Computed values

Compound & Space group & Method & B_0 [GPa] \\
\hline
FeNi2Pt2 & P4/m & DFT (r2SCAN) & 221 \\
LaMoN3 & R-3 & DFT (r2SCAN) & 139 \\
S7Te & P2_1/c & r2SCAN+rVV10 & 9 \\
LiN4Nb2Ta & Pnnm & DFT (r2SCAN) & 275 \\
Gd3In5S12 & P3m1 & DFT (r2SCAN) & 33 \\
Fe16ScTi3Zr4 & P-43m & DFT (r2SCAN) & 138 \\
MgNaNbTe5TiTl & Pm & DFT (r2SCAN) & 41 \\
Ba4FeNbO8 & P2_1/c & r2SCAN+U & 80 \\
Mn2OTi4 & Fd-3m & DFT (r2SCAN) & 124 \\
Ag2F4Sr & P4/nmm & r2SCAN+rVV10 & 81 \\
As8CdGa6Ge & Imm2 & DFT (r2SCAN) & 68 \\
CoGeRh & Pnma & DFT (r2SCAN) & 188 \\
MgTi2VN4 & R-3m & DFT (PBEsol) & 256 \\
BC7Rb & P-6m2 & r2SCAN+rVV10 & 106 \\
Bi2K3LaSe6 & C2/m & r2SCAN+rVV10 & 38 \\
LiMn2O3 & C2/m & r2SCAN+U & 141 \\